| Crystal | Space group | Case | measured | Functional | Remark | Result |
|---|---|---|---|---|---|---|
| Cs2Nb2I3Br3 | Amm2 | +1% biaxial strain in the (001) plane | - | SevenNet-l3i5 (machine-learned potential) | without LO-TO splitting | highest optical phonon frequency at Γ 266 cm-1 |
| Hf2S3Se | #44 | - | - | DFT-PBEsol | - | formation enthalpy -1.53 eV atom⁻¹ |
| H2CoO2 | #12 | - | H2CoO2 (β, C6 type, P-3m1): density 3.81 g/cm³ | rVV10 | - | density 3.773 g/cm³; mean distance to the closest neighbouring atom 1.202 angstrom; lattice parameter a 5.669 angstrom; length of lattice vector b 3.153 angstrom; c-axis length 4.578 angstrom; lattice angle β of the conventional cell 90.96 deg |
| PtSSe | - | 2D slab, on the lattice of SnSSe | - | HSE06@PBE | doubtful | ionization energy 6.79 eV |
| LiAgCl2 | #123 | - | - | vdW-DF | - | formation enthalpy -1.39 eV atom⁻¹ |
| V2GeO | #65 | - | - | DFT-PBE | - | density of electronic states g(E) within roughly 0.2 eV on either side of the Fermi level 0.708 states/eV per atom; Fermi-surface average of vF 3.032 10⁵ m/s |
| Sr2HfTaO6 | #12 | - | - | DFT-PBEsol | - | V/N 13.2 Å3/atom |
| MoSTe | R3m | +2.4% biaxial strain in the (0001) plane | - | PET-OMat-S+D3(BJ) (machine-learned potential) | - | lowest optical phonon frequency at Γ (imaginary shown as negative) 172.4 cm-1 |